Computed values

The band of the C-C stretch of CH3 bonded to C (mixed with the antisymmetric N-C stretch of CH2 bonded to C and N; rock of CH3 bonded to C; one mode per cell) at the reacting site after the step O-SiMe3* + SiH2(NEt2)2 → O-SiH2(NEt2)* + SiMe3(NEt2) (earlier: SiMe3(NMe2) binds at O-H and loses NMe2 as HNMe2) on hydroxylated (101) face of α-cristobalite SiO₂ with 4.9 OH nm⁻² present as single silanols (cell area 1.6 nm²) was studied in r2SCAN+rVV10 (remark: the product may have lower forms), where its avg. bond length (stretching bonds) equals 1.522 Å, its bond-parallel Cartesian force constant k_∥ between the two bonded atoms equals 18.3 eV/Å² and its share of the assigned vibration in the band equals 34 %.